First-principles data

O3S in P2_1/c, #14 by r2SCAN+rVV10 => hole mass (at 4° from the normal to the ab plane) 3.1 m_e, hole mass (along b) 5.3 m_e, hole mass (at 4° from a) 9.6 m_e
Mn3Si2Se6 in P-31c by r2SCAN meta-GGA => electrons per atom (filled shells, Mn 3d) 5.3, band centre from the valence band top (filled shells, Mn 3d) -3.08 eV, electrons per atom (filled shells, Si 3p) 2.4, electrons per atom (filled shells, Se 4p) 4.8, band centre from the valence band top (filled shells, Se 4p) -3.04 eV
C3Ga3Mn4Zr2 in C2/c, #15 by r2SCAN meta-GGA => formation energy -0.4 eV/atom
Mg2Pd3Si2 in R3m, #160 by r2SCAN meta-GGA => absorption of a small sphere in water (400 to 700 nm) 33 μm²/μm³, absorption of a small sphere in water (700 to 1350 nm) 5.0 μm²/μm³
EuCu4P3 in P4/mmm by r2SCAN meta-GGA => magnetic moment 0.8 μB/atom
ScHf3 in P63/mmc by r2SCAN meta-GGA => mean Bader charge (Sc) 1.27 e, mean Bader charge (Hf) -0.42 e
Cr2FeKO8 in P-3, #147 by r2SCAN+U => electron density of states mass 6.4 m_e, effective density of conduction states at 300 K 4.1e+20 per cm³, distance to the next conduction band of its spin 0.10 eV, hole mass 5.1 m_e, hole density of states mass 6.4 m_e, effective density of valence states at 300 K 4e+20 per cm³
Rb2AuAsS4 in P21/m by HSE06 hybrid DFT => theoretical band gap 1.9 eV
Al3GaPd4Y2 in P-4m2, #115 by r2SCAN meta-GGA => unscreened plasma energy of free electrons 5.22 eV, least unscreened plasma energy over polarisations 4.05 eV, lowest plasmon 13.80 eV, plasmonic quality −ε1/ε2 at 633 nm 1.2, sunlight absorbed by an opaque piece 31 %, daylight through a 10 nm film 46 %
KGdAuSe3 in Cmcm by r2SCAN+rVV10 => states at the Fermi level 0.60 per eV per atom
Cs4F12Hg3Na in Im-3m, #229 by r2SCAN meta-GGA => field gradient Vzz (Cs) -1.52 ×10²¹ V/m², field gradient's asymmetry (Cs) 0.00, quadrupole coupling size (Cs) 0.126 MHz, highest NQR line (Cs) 0.027 MHz, field gradient Vzz (Na) 0.00 ×10²¹ V/m²
Cu2Ge4NbTi in P4mm, #99 by r2SCAN meta-GGA => electrons per atom (filled shells, Ti 3d) 3.1, band centre from the Fermi level (filled shells, Ti 3d) -1.88 eV, electrons per atom (filled shells, Nb 4d) 4.5, band centre from the Fermi level (filled shells, Nb 4d) -2.67 eV, electrons per atom (filled shells, Cu 3d) 9.7, band centre from the Fermi level (filled shells, Cu 3d) -3.56 eV
Ca2GeRu2Si in P4mm, #99 by r2SCAN meta-GGA => permittivity at 633 nm (ε1) 4.5, permittivity at 633 nm (ε2) 13
NiPd2Ti in P4/mmm, #123 by r2SCAN meta-GGA => interband ε2 (3 eV) 21, interband ε2 (5 eV) 6.4
BiCaMg2N in P4/mmm, #123 by r2SCAN meta-GGA => permittivity at 633 nm (ε1) 13, permittivity at 633 nm (ε2) 5.8
Cl6NaRb2Y in P2_1/c, #14 by r2SCAN+rVV10 => nearest neighbours (Y–Cl) 2.62 Å, nearest neighbours (Na–Cl) 2.72 Å, nearest neighbours (Rb–Cl) 3.28 Å
As8AuPd3 in R-3, #148 by r2SCAN meta-GGA => theoretical band gap 0.0 eV
GaSr6Zn in I4/mmm, #139 by r2SCAN meta-GGA (remark: metallic, and in good metals electrons carry most of the heat) => bulk over shear modulus 1.46, longitudinal sound speed 3.24 km/s, transverse sound speed 1.94 km/s, mean sound speed 2.15 km/s, Debye temperature 184 K, minimum lattice thermal conductivity 0.33 W/(m K)
CaCuGe2SiSr in Fmmm, #69 by r2SCAN meta-GGA => nearest neighbours (Cu–Si) 2.25 Å, nearest neighbours (Cu–Ge) 2.36 Å, nearest neighbours (Ca–Ge) 3.23 Å, nearest neighbours (Sr–Ge) 3.31 Å
InMgY in P6_3/mmc, #194 by r2SCAN meta-GGA => field gradient Vzz (Y) -6.19 ×10²¹ V/m², field gradient's asymmetry (Y) 0.00, field gradient Vzz (Mg) 1.85 ×10²¹ V/m², field gradient's asymmetry (Mg) 0.00, quadrupole coupling size (Mg) 8.91 MHz, highest NQR line (Mg) 2.67 MHz
InLa2N3 in C2/c, #15 by HSE06 hybrid DFT => theoretical least direct gap 2.61 eV, theoretical band gap with spin-orbit coupling 2.61 eV
AuH4K3 in Pmmn, #59 by r2SCAN + SOC => valence spin splitting 0.00 meV, valence spin splitting coefficient α 0.00 eV Å, conduction spin splitting 0.00 meV, conduction spin splitting coefficient α 0.00 eV Å
LiN3Si2 in Cmc2_1, #36 by r2SCAN meta-GGA => electron density of states mass 1.0 m_e, effective density of conduction states at 300 K 2.6e+19 per cm³, distance to the next conduction band 0.09 eV, hole mass 2.0 m_e, hole density of states mass 5.9 m_e, effective density of valence states at 300 K 3.6e+20 per cm³
GeLa2Pt5 in Cm, #8 by r2SCAN meta-GGA => states at Fermi level with spin-orbit coupling 0.41 per eV per atom
Cu3MnTe4 in P-43m, #215 by r2SCAN+rVV10 => magnetic moment 0.0 μB/atom
La4Pd3Zn in Pmm2, #25 by r2SCAN meta-GGA => elastic constant (C44) 20.7 GPa, elastic constant (C55) 5.6 GPa, elastic constant (C66) 17.0 GPa
Cl6CoRbSc in C2, #5 by r2SCAN+U+rVV10 => electron density of states mass 9.7 m_e, effective density of conduction states at 300 K 7.6e+20 per cm³, distance to the next conduction band of its spin 0.49 eV, distance to the conduction bottom of the other spin 0.61 eV, hole mass 7.2 m_e, hole density of states mass 5.7 m_e
C5H16Cl2MgO9P2 in P-1, #2 by r2SCAN+rVV10 => bulk over shear modulus 1.94, longitudinal sound speed 3.78 km/s, transverse sound speed 2.09 km/s, mean sound speed 2.32 km/s, Debye temperature 323 K, minimum lattice thermal conductivity 0.96 W/(m K)
Ca5TiN4F2 in Amm2 by r2SCAN shifted to the HSE06 gap => onset of direct absorption at 1 per μm 3.32 eV, theoretical onset above band gap 0.46 eV, onset of direct absorption at 10 per μm 3.97 eV, direct absorption at 589 nm 0.00 per μm, efficiency of an ideal solar cell 0.5 μm thick by direct absorption 2.2 %
Au2CrPd8 in C2/m, #12 by r2SCAN meta-GGA => states at Fermi level with spin-orbit coupling 1.12 per eV per atom
Bi3Cl4EuO4 in Pmm2, #25 by r2SCAN+rVV10 => electrons per atom (filled shells, Eu 5d) 1.2, band centre from the valence band top (filled shells, Eu 5d) -2.70 eV, electrons per atom (filled shells, Eu 4f) 6.2, band centre from the valence band top (filled shells, Eu 4f) -1.19 eV, electrons per atom (filled shells, Bi 6s) 1.8, band centre from the valence band top (filled shells, Bi 6s) -8.06 eV
As3La2Rh4Sc in P-4m2, #115 by r2SCAN meta-GGA => interband ε2 (0.5 eV) 35, interband ε2 (0.75 eV) 28, interband ε2 (1 eV) 29, interband ε2 (1.25 eV) 20, interband ε2 (1.5 eV) 16, interband ε2 (2 eV) 15